Calculated properties

Formula & Space group & System & Functional & Result \\
\hline
SrNiO2 & Cmcm & (001) surface, 7.4 Å film & PBEsol & magnetic moment per atom 0.2 μB/atom \\
CsRbO2 & Imm2 & - & TPSS & hole effective mass mh* harmonically averaged over directions 1.956 m_0 \\